Relaxed structures from a DFT study of Se on As's site next to a vacancy of Ga in GaAs (F-43m)

They can include metastable forms, forms that only their symmetry keeps from distorting, and reference structures, such as a clean host or a free molecule. Many lattices were held, and may come from another functional. Learned potentials proposed many of the starting structures, and made any amorphous part.

A supercell with the defect (107 As, 107 Ga and 1 Se atoms, net moment 2 μB), relaxed in HSE06:
215
Lattice="0 0 -17.0037 17.0042 0 0 0 -17.0043 0" pbc="T T T"
Ga 11.342 -16.998 -16.994
Ga 2.781 -14.197 -16.998
Ga 11.345 -11.345 -17.001
Ga 16.997 -11.342 -16.995
Ga 2.832 -8.504 -17.002
Ga 5.676 -5.676 -17.001
Ga 8.504 -2.832 -17.002
Ga 14.196 -2.782 -17
As 1.307 -15.618 -15.649
As 7.081 -15.587 -15.588
As 12.745 -15.564 -15.586
As 4.23 -12.77 -15.59
As 9.912 -12.749 -15.585
As 15.564 -12.745 -15.586
As 1.412 -9.917 -15.586
As 7.076 -9.922 -15.588
As 12.749 -9.912 -15.585
As 4.247 -7.082 -15.588
As 9.922 -7.076 -15.588
As 15.587 -7.081 -15.587
As 1.411 -4.229 -15.604
As 7.081 -4.246 -15.588
As 12.77 -4.231 -15.59
As 4.228 -1.411 -15.604
As 9.917 -1.412 -15.586
As 15.614 -1.312 -15.643
Ga 2.771 -16.989 -14.222
Ga 8.499 -17.002 -14.169
Ga 14.173 -16.982 -14.189
Ga 5.657 -14.173 -14.173
Ga 11.329 -14.164 -14.167
Ga 16.984 -14.174 -14.192
Ga 2.826 -11.341 -14.174
Ga 8.496 -11.335 -14.169
Ga 14.164 -11.329 -14.167
Ga 5.663 -8.502 -14.171
Ga 11.335 -8.496 -14.169
Ga 17.002 -8.5 -14.169
Ga 2.829 -5.654 -14.18
Ga 8.501 -5.663 -14.171
Ga 14.173 -5.658 -14.173
Ga 5.653 -2.828 -14.181
Ga 11.341 -2.825 -14.174
Ga 16.992 -2.773 -14.219
As 4.224 -15.592 -12.779
As 1.408 -12.758 -12.762
As 7.077 -12.755 -12.753
As 4.246 -9.922 -12.756
As 9.916 -9.916 -12.752
As 1.416 -7.076 -12.76
As 7.084 -7.084 -12.756
As 12.755 -7.077 -12.753
As 4.246 -4.246 -12.756
As 9.922 -4.246 -12.756
As 15.592 -4.224 -12.778
As 1.41 -1.409 -12.761
As 7.075 -1.416 -12.76
As 12.758 -1.408 -12.761
As 9.913 -15.583 -12.75
As 15.574 -15.573 -12.748
As 12.747 -12.746 -12.749
As 15.583 -9.913 -12.75
Ga 11.339 -16.996 -11.337
Ga 16.996 -16.996 -11.344
Ga 2.824 -14.174 -11.345
Ga 8.495 -14.17 -11.331
Ga 14.163 -14.163 -11.328
Ga 5.662 -11.338 -11.335
Ga 11.333 -11.333 -11.331
Ga 16.996 -11.339 -11.338
Ga 2.829 -8.501 -11.341
Ga 8.5 -8.501 -11.336
Ga 14.17 -8.495 -11.331
Ga -0.001 -5.652 -11.349
Ga 5.666 -5.667 -11.341
Ga 11.338 -5.662 -11.335
Ga 2.828 -2.827 -11.343
Ga 8.501 -2.829 -11.341
Ga 14.174 -2.824 -11.345
Ga 5.652 0.001 -11.35
As 1.411 -15.587 -9.92
As 7.074 -15.591 -9.921
As 12.751 -15.584 -9.911
As 4.244 -12.759 -9.922
As 9.917 -12.754 -9.914
As 15.584 -12.751 -9.912
As 1.415 -9.924 -9.921
As 7.083 -9.921 -9.92
As 12.754 -9.917 -9.914
As 4.251 -7.087 -9.925
As 9.921 -7.083 -9.92
As 15.591 -7.075 -9.921
As 7.087 -4.251 -9.925
As 1.415 -4.245 -9.923
As 12.759 -4.244 -9.922
As 4.245 -1.415 -9.923
As 9.923 -1.415 -9.921
As 15.587 -1.411 -9.92
Ga 2.83 -17.003 -8.503
Ga 8.506 -17 -8.5
Ga 14.173 -17.001 -8.496
Ga 5.661 -14.173 -8.498
Ga 11.335 -14.17 -8.491
Ga 17.001 -14.173 -8.497
Ga 2.828 -11.346 -8.498
Ga 8.5 -11.337 -8.499
Ga 14.17 -11.335 -8.491
Ga 5.666 -8.505 -8.503
Ga 11.337 -8.501 -8.499
Ga 17 -8.506 -8.5
Ga 2.832 -5.67 -8.51
Ga 8.505 -5.667 -8.504
Ga 14.173 -5.661 -8.498
Ga 5.67 -2.832 -8.51
Ga 11.345 -2.828 -8.498
Ga 17.002 -2.83 -8.503
As 4.242 -15.589 -7.077
As 9.927 -15.593 -7.07
As 15.588 -15.588 -7.075
As 1.414 -12.764 -7.072
As 7.084 -12.758 -7.084
As 12.758 -12.758 -7.072
As 4.25 -9.926 -7.087
As 9.921 -9.921 -7.083
As 15.592 -9.928 -7.071
As 1.419 -7.087 -7.089
As 7.089 -7.089 -7.088
As 12.758 -7.084 -7.084
As 4.257 -4.257 -7.096
As 9.926 -4.25 -7.087
As 15.589 -4.242 -7.077
As 1.416 -1.416 -7.085
As 7.087 -1.419 -7.089
As 12.764 -1.414 -7.072
Ga 8.503 -14.173 -5.663
Ga 5.666 -11.344 -5.666
Ga 11.338 -11.339 -5.662
Ga 2.832 -8.511 -5.671
Ga 8.505 -8.505 -5.666
Ga 14.172 -8.503 -5.663
Ga -0.002 -5.671 -5.67
Ga 5.672 -5.672 -5.672
Ga 11.343 -5.666 -5.666
Ga 2.84 -2.84 -5.686
Ga 8.51 -2.832 -5.672
Ga 0.003 -0.002 -5.658
Ga 5.671 0.001 -5.67
Ga 11.359 -17 -5.642
Ga 2.822 -14.186 -5.643
Ga 14.174 -14.174 -5.644
Ga 17 -11.359 -5.642
Ga 14.186 -2.822 -5.644
As 7.088 -9.926 -4.251
As 4.258 -7.097 -4.258
As 9.926 -7.088 -4.251
As 1.439 -4.263 -4.262
As 7.097 -4.258 -4.259
As 4.263 -1.439 -4.261
As 1.399 -15.602 -4.214
As 7.081 -15.59 -4.247
As 12.79 -15.6 -4.209
As 4.245 -12.757 -4.246
As 9.924 -12.76 -4.246
As 15.6 -12.79 -4.209
As 1.415 -9.922 -4.249
As 12.76 -9.924 -4.246
As 15.589 -7.082 -4.247
As 12.757 -4.245 -4.246
As 9.921 -1.415 -4.249
As 15.602 -1.399 -4.214
Ga 8.505 -17.002 -2.83
Ga 5.653 -14.183 -2.83
Ga 11.35 -14.174 -2.827
Ga 14.174 -11.35 -2.827
Ga 2.826 -11.341 -2.83
Ga 8.503 -11.344 -2.831
Ga 5.671 -8.511 -2.833
Ga 11.344 -8.504 -2.831
Ga 17.002 -8.506 -2.831
Ga 2.841 -5.688 -2.84
Ga 8.511 -5.671 -2.833
Ga 14.183 -5.654 -2.83
Ga 0.031 -2.849 -2.85
Ga 5.688 -2.842 -2.84
Ga 11.341 -2.826 -2.831
Ga 2.849 -0.031 -2.849
Ga 14.246 -16.964 -2.731
Ga 16.963 -14.246 -2.73
As 4.228 -15.603 -1.408
As 9.921 -15.586 -1.414
As 1.407 -12.755 -1.416
As 7.077 -12.762 -1.417
As 12.766 -12.766 -1.406
As 4.246 -9.922 -1.417
As 9.925 -9.925 -1.415
As 15.586 -9.921 -1.414
As 1.416 -7.087 -1.417
As 7.09 -7.09 -1.419
As 12.762 -7.077 -1.417
As 4.27 -4.27 -1.439
As 9.922 -4.246 -1.417
As 15.603 -4.228 -1.409
Se 1.389 -1.389 -1.37
As 7.087 -1.417 -1.417
As 12.755 -1.406 -1.416
As 15.728 -15.728 -1.195
Ga 8.501 -14.172 0.001
Ga 14.214 -14.213 -0.03
Ga 5.657 -11.348 -0.003
Ga 8.507 -8.507 -0.001
Ga 14.172 -8.502 0.001
Ga 0.001 -5.666 -0.001
Ga 11.347 -5.657 -0.003
Ga 2.86 -2.86 -0.034
Ga 5.666 -0.001 -0.001

A supercell with the defect (107 As, 107 Ga and 1 Se atoms), relaxed in HSE06:
215
Lattice="0 0 -17.0037 17.0042 0 0 0 -17.0043 0" pbc="T T T"
Ga 11.346 -17 -16.997
Ga 17 -11.346 -16.997
As 1.377 -15.581 -15.581
As 7.083 -15.588 -15.59
As 12.752 -15.557 -15.602
As 4.231 -12.77 -15.591
As 15.557 -12.752 -15.601
As 9.914 -12.75 -15.589
As 1.412 -9.918 -15.589
As 7.078 -9.923 -15.591
As 12.749 -9.914 -15.589
As 4.249 -7.084 -15.59
As 9.922 -7.078 -15.591
As 15.588 -7.083 -15.59
As 1.416 -4.236 -15.604
As 7.084 -4.249 -15.59
As 12.769 -4.232 -15.591
As 4.236 -1.416 -15.604
As 9.918 -1.412 -15.589
As 15.579 -1.381 -15.578
Ga 14.158 -16.965 -14.182
Ga 5.661 -14.174 -14.176
Ga 11.335 -14.166 -14.175
Ga 16.966 -14.159 -14.182
Ga 2.826 -11.339 -14.176
Ga 8.499 -11.336 -14.173
Ga 14.166 -11.334 -14.174
Ga -0.001 -8.501 -14.17
Ga 5.665 -8.503 -14.173
Ga 11.336 -8.499 -14.173
Ga 2.834 -5.659 -14.179
Ga 8.503 -5.665 -14.173
Ga 14.174 -5.661 -14.176
Ga 0.005 -2.805 -14.19
Ga 5.659 -2.834 -14.179
Ga 11.339 -2.826 -14.176
Ga 2.803 -0.004 -14.191
Ga 8.501 0.001 -14.17
As 4.239 -15.59 -12.765
As 9.916 -15.583 -12.754
As 1.411 -12.756 -12.759
As 7.079 -12.755 -12.756
As 12.748 -12.748 -12.753
As 4.247 -9.923 -12.758
As 9.917 -9.917 -12.755
As 15.583 -9.916 -12.754
As 1.417 -7.079 -12.76
As 7.085 -7.085 -12.757
As 12.755 -7.079 -12.756
As 4.249 -4.249 -12.756
As 9.923 -4.247 -12.758
As 15.59 -4.24 -12.764
As 7.078 -1.417 -12.76
As 12.756 -1.411 -12.759
As 15.575 -15.574 -12.743
As 1.417 -1.416 -12.748
Ga 11.337 -16.995 -11.336
Ga 16.998 -16.998 -11.339
Ga 2.826 -14.174 -11.342
Ga 8.498 -14.171 -11.334
Ga 14.161 -14.161 -11.327
Ga 5.664 -11.339 -11.337
Ga 11.334 -11.335 -11.335
Ga 16.995 -11.337 -11.336
Ga 2.831 -8.503 -11.341
Ga 8.502 -8.502 -11.338
Ga 14.17 -8.498 -11.334
Ga 0.003 -5.663 -11.34
Ga 5.669 -5.669 -11.34
Ga 11.339 -5.664 -11.337
Ga 2.835 -2.834 -11.334
Ga 8.503 -2.831 -11.341
Ga 14.174 -2.826 -11.342
Ga 5.662 -0.002 -11.341
As 1.413 -15.587 -9.918
As 7.08 -15.589 -9.918
As 12.75 -15.584 -9.912
As 4.246 -12.758 -9.922
As 9.917 -12.753 -9.918
As 15.584 -12.75 -9.912
As 1.416 -9.923 -9.92
As 7.084 -9.921 -9.922
As 12.753 -9.916 -9.918
As 4.252 -7.088 -9.925
As 9.921 -7.084 -9.922
As 15.589 -7.08 -9.918
As 7.088 -4.251 -9.925
As 1.417 -4.25 -9.919
As 12.758 -4.246 -9.922
As 4.25 -1.417 -9.919
As 9.923 -1.416 -9.92
As 15.587 -1.413 -9.918
Ga 8.507 -17.001 -8.498
Ga 14.173 -17 -8.495
Ga 5.661 -14.174 -8.498
Ga 11.333 -14.168 -8.494
Ga 17 -14.173 -8.495
Ga 2.828 -11.346 -8.497
Ga 8.5 -11.337 -8.501
Ga 14.168 -11.333 -8.494
Ga 5.667 -8.506 -8.504
Ga 11.337 -8.5 -8.501
Ga 17.001 -8.507 -8.498
Ga 2.834 -5.673 -8.507
Ga 8.506 -5.667 -8.504
Ga 14.174 -5.661 -8.498
Ga 0 -2.832 -8.502
Ga 5.673 -2.834 -8.507
Ga 11.346 -2.828 -8.497
Ga 2.832 0 -8.502
As 4.242 -15.589 -7.077
As 9.926 -15.591 -7.073
As 15.587 -15.587 -7.075
As 1.414 -12.763 -7.073
As 7.083 -12.757 -7.085
As 12.755 -12.755 -7.079
As 4.25 -9.925 -7.088
As 9.92 -9.92 -7.085
As 15.591 -9.926 -7.073
As 1.419 -7.087 -7.087
As 7.088 -7.088 -7.089
As 12.757 -7.083 -7.085
As 4.258 -4.258 -7.095
As 9.926 -4.25 -7.087
As 15.589 -4.242 -7.077
As 1.416 -1.416 -7.086
As 7.087 -1.418 -7.086
As 12.763 -1.414 -7.073
Ga 8.502 -14.171 -5.665
Ga 5.664 -11.344 -5.666
Ga 11.337 -11.337 -5.665
Ga 2.831 -8.511 -5.67
Ga 8.504 -8.504 -5.668
Ga 14.171 -8.502 -5.665
Ga -0.001 -5.669 -5.669
Ga 5.672 -5.672 -5.671
Ga 11.344 -5.664 -5.666
Ga 2.84 -2.84 -5.686
Ga 8.511 -2.831 -5.67
Ga 0.003 -0.003 -5.657
Ga 5.669 0.001 -5.669
Ga 11.358 -16.997 -5.646
Ga 2.817 -14.188 -5.642
Ga 14.169 -14.169 -5.65
Ga 16.997 -11.358 -5.647
Ga 14.188 -2.817 -5.642
As 1.414 -9.923 -4.25
As 7.086 -9.925 -4.252
As 4.256 -7.096 -4.258
As 9.925 -7.086 -4.252
As 1.436 -4.258 -4.26
As 7.096 -4.256 -4.258
As 4.258 -1.436 -4.259
As 9.923 -1.413 -4.25
As 1.387 -15.593 -4.212
As 7.082 -15.59 -4.249
As 12.784 -15.596 -4.22
As 4.243 -12.758 -4.247
As 9.921 -12.757 -4.249
As 15.596 -12.783 -4.22
As 12.757 -9.921 -4.25
As 15.59 -7.082 -4.249
As 12.758 -4.243 -4.247
As 15.594 -1.387 -4.212
Ga 0.027 -2.837 -2.854
Ga 2.837 -0.026 -2.854
Ga 8.508 -17.001 -2.832
Ga 5.654 -14.182 -2.834
Ga 11.35 -14.169 -2.834
Ga 14.169 -11.35 -2.834
Ga 2.82 -11.347 -2.83
Ga 8.502 -11.343 -2.834
Ga 5.669 -8.511 -2.835
Ga 11.343 -8.502 -2.834
Ga 17.001 -8.508 -2.832
Ga 2.839 -5.685 -2.841
Ga 8.511 -5.669 -2.835
Ga 14.182 -5.654 -2.834
Ga 5.685 -2.839 -2.841
Ga 11.347 -2.819 -2.83
Ga 14.261 -16.913 -2.728
Ga 16.913 -14.26 -2.728
As 4.229 -15.607 -1.415
As 9.925 -15.585 -1.417
As 1.389 -12.763 -1.43
As 7.077 -12.763 -1.42
As 12.765 -12.765 -1.41
As 4.244 -9.925 -1.419
As 9.925 -9.925 -1.418
As 15.586 -9.925 -1.417
As 1.416 -7.087 -1.419
As 7.09 -7.09 -1.421
As 12.762 -7.077 -1.42
As 4.269 -4.269 -1.438
As 9.925 -4.244 -1.419
As 15.607 -4.23 -1.415
Se 1.386 -1.386 -1.361
As 7.087 -1.416 -1.419
As 12.763 -1.389 -1.43
As 15.768 -15.767 -1.173
Ga 14.233 -14.232 -0.076
Ga 2.789 -14.185 -0.02
Ga 8.504 -14.172 -0.003
Ga 5.658 -11.346 -0.007
Ga 11.346 -11.346 -0.003
Ga 2.833 -8.505 -0.001
Ga 8.507 -8.507 -0.005
Ga 14.172 -8.504 -0.003
Ga 0.001 -5.668 -0.003
Ga 5.676 -5.676 0.001
Ga 11.346 -5.658 -0.007
Ga 2.859 -2.859 -0.034
Ga 8.505 -2.832 -0.001
Ga 14.184 -2.791 -0.021
Ga 5.668 -0.001 -0.003
